DFT results

rev-vdW-DF2//r2SCAN+rVV10 predicts that a neutral Bi atom on Si's site in H-covered Si(001)-2×1, strained by +3.0% in its plane (2.51 nm² cell) (remark: r2SCAN+rVV10 missed its lab check) has a segregation energy from the ninth atomic layer to the top atomic layer (negative if favourable) of 0.23 eV, a segregation energy from the ninth atomic layer to the second atomic layer (negative if favourable) of -0.28 eV, a segregation energy from the ninth atomic layer to the third atomic layer (between the dimer rows) (negative if favourable) of -0.27 eV, a segregation energy from the ninth atomic layer to the third atomic layer (under a dimer row) (negative if favourable) of 0.10 eV, a segregation energy from the ninth atomic layer to the fourth atomic layer (between the dimer rows) (negative if favourable) of -0.15 eV and a segregation energy from the ninth atomic layer to the fourth atomic layer (under a dimer row) (negative if favourable) of 0.19 eV.
HISS gives the H-decorated V_Si near the SiO2/polar-face 4H-SiC interface (0.7 Å from the SiO2/4H-SiC(0001) Si-face interface (interface 1), on the 4H-SiC side) (remark: one site in one model; the defect moves or rebonds away from this site; includes a wider rearrangement of the stack; not checked against measurements) a binding energy (positive if bound) relative to a free H atom (charge 0 before and after) of 3.78 eV and a binding energy (positive if bound) relative to a free H atom (Fermi level at mid-gap of 4H-SiC) of 2.92 eV.
RPBE predicts that N4Si3 [P31c] (α-Si3N4 structure type, shear on the (0001) plane along [-12-10], all other stress components relaxed) (remark: not checked against measurements; the indices depend on the axes' setting, which may be turned 180° about c from the usual one; the crystal gives way abruptly) has an engineering shear strain at the peak stress of 31.5 %.
DD-PBE0 on HSE06 geometries predicts that B on Ga's site next to Be on Ga's site in wurtzite GaN [P63mc] (charge 0, spin 1/2, about Cs symmetry) has a net spin on all the B atoms of -0.01 electrons, a net spin on all the Be atoms of 0.01 electrons, a net spin on all the Ga atoms of 0.00 electrons and a net spin on all the N atoms of 1.01 electrons.
ωB97M-V/SMD//B3LYP-D4 predicts that the aqueous-phase peracetic acid oxidation of the Si-Sn bond in a SiH3-SnH3 cluster representing SiGeSn (stepwise oxidation mechanism, 3 additional explicit waters, etchant concentration 1 mol/L) (remark: this method missed its lab check; the change with temperature is unreliable) has a Gibbs energy barrier at 80 °C (largest rise from the reactants or any minimum reached first) of 110.7 kJ/mol and a log10 of the Eyring rate per bond in s⁻¹ (80 °C, 1 mol/L of etchant) of -3.5.
ωB97X-D3(BJ) predicts that gaseous S(OH)(OtBu) (name: (tert-butoxo)(hydroxo)sulfur) has a Hirshfeld charge on the S atom of 0.12 e, a Hirshfeld charge on the hydroxo ligand of -0.06 e and a Hirshfeld charge on the tert-butoxo ligand of -0.06 e.
ωB97M-V/SMD//B3LYP-D4 gives the reaction SiF2(OH)(CH3) + H3PO4 → CH4 + SiF2(OH)(OP(O)(OH)2) in water (non-ionized species at 1 mol·L⁻¹ in pure water, solvent not modeled explicitly) (remark: checked against only a few measurements) a Gibbs energy of reaction at 25 °C of -66.2 kJ/mol and an electronic energy of reaction of -74.1 kJ/mol.
PBEsol on HSE06 geometries gives the Mg–S complex (Mg_C–S_C) in diamond (C) (charge -1, spin 1/2, about Cs symmetry, nucleus: Mg with 9 C at 1.80 to 2.34 Å and 1 S at 2.12 Å, part of the defect, 2.12 Å from the atom with the most spin) (remark: this charge is never the stable one; probably depends on the cell's size; the isotropic part lacks core polarization) an isotropic ²⁵Mg hyperfine coupling a of 0.06 MHz and an axial ²⁵Mg hyperfine coupling b (A∥ = a + 2b) of -0.12 MHz.
rev-vdW-DF2 predicts that Hf(CH3)Cp2 adsorbed on Hf/N-terminated HfN(100) (remark: this method missed its lab check) has a formation energy (against Hf(s), CH4(g) and H2(g)) of 9.11 eV.
PBEsol on HSE06 geometries predicts that the Ti–Y complex (Ti_Hf–Y_Hf) in ferroelectric orthorhombic HfO2 (charge 0, spin 1/2, about C1 symmetry, nucleus: Hf with 7 O at 2.04 to 2.22 Å, 3.19 Å from the atom with the most spin) (remark: a lower, rearranged state exists; the electron may be partly the host's own) has a net spin on the atom (in its Voronoi cell) of -0.003 electrons.
r2SCAN+rVV10 gives a free-standing (011) slab of polar orthorhombic (Pca21) ZrO2 with 8 cation layers (polar axis: c, cell area: 38 Å², adsorbed H2O: 4 per face, H⁺ moved from positive to negative face: 1) (remark: not checked against measurements) a change from the bulk in the spacing between cation layers 7 and 8 (counted from the polarization's positive face) of -3.4 %.
B3LYP-D4/C-PCM with 12 explicit outer waters predicts that the monocation [Ce(C4H4O4)(H2O)8]⁺ in water solution (capped square antiprismatic, doublet, ligand bound by 1 carboxyl O; ligand, in any protonation state: succinate) has a mean bond length from Ce to the ligand's carboxyl O of 2.455 Å, a mean bond length from Ce to water of 2.648 Å, a number of hydrogen bonds donated to the outer waters of 12 and a number of hydrogen bonds accepted from the outer waters of 8.
DFT-PBEsol predicts that As migration along the Σ5 (310)[001] symmetric tilt grain boundary in fcc Rh (remark: the same calculation in r2SCAN missed its lab check) has a migration barrier of the pair of substitutional As and a vacancy on Rh sites (along [001]) of 1.25 eV and a migration barrier of the pair of substitutional As and a vacancy on Rh sites (along [1-30]) of 1.25 eV.
DFT-HSE06 predicts that polar orthorhombic (Pca21) HfO2 with Ca on 3.12% of the cation sites and W on 3.12% of the cation sites (stress-free, one quasi-random Hf30CaWO64 cell) (remark: not checked against measurements) has a lattice constant a of 5.255 Å, a lattice constant b of 5.039 Å and a lattice constant c of 5.069 Å.
r2SCAN+rVV10 gives the reaction NH2(g) + H* → NH3(g) (abstraction by a radical) at a surface In atom on InN(0001) with adsorbed H (75% H coverage of the top-layer atoms, lateral cell area 1.30 nm²) (remark: this method missed its lab check on barriers; its electronic state is in doubt; no saddle was found) an overall barrier (largest rise from any state to a later one, desorption included) of 1.51 eV.
DFT-HSE06 gives As substituting for Ga (As_Ga) in β-Ga2O3 (charge +1, spin 1/2, on the Ga site with 4 O at a mean 1.84 Å, about Cs symmetry, nucleus: As with 4 O at 1.77 to 1.92 Å, part of the defect and with the most spin) (remark: this charge is never the stable one; the isotropic part lacks core polarization; in a test radical the isotropic part was over 25% off the all-electron value) a principal ⁷⁵As hyperfine value (smallest in size) of 4711 MHz, a principal ⁷⁵As hyperfine value (middle in size) of 4758 MHz and a principal ⁷⁵As hyperfine value (largest in size) of 4915 MHz.